Within r2SCAN+rVV10, an unsupported 6-cation-layer ZrO2 (110) slab cleaved from the tetragonal P42/nmc phase (indexing cell: 3.6 × 3.6 × 5.2 Å, adsorbates: none) (remark: not checked against measurements; it may have no barrier to the lower form; only metastable) is found to have a magnitude of the cation off-centring relative to the anions, parallel to the surface, at the centre of the film of 0.023 Å and a size of the out-of-plane polar shift between the cation and anion sublattices in the middle of the film of 0.000 Å.

a slab model of the monoclinic Hf0.5Zr0.5O2 (-101) surface (P21/c, free-standing, 8 cation layers) (35 Å² surface cell with 1 × (3 O replaced with 2 N) on top and the same number on the bottom, alternating planes of Hf and Zr) was studied in r2SCAN+rVV10 (remark: not checked against measurements), where its magnitude of the cation off-centring relative to the anions, parallel to the surface, at the centre of the film equals 0.059 Å and its size of the out-of-plane polar shift between the cation and anion sublattices in the middle of the film equals 0.000 Å.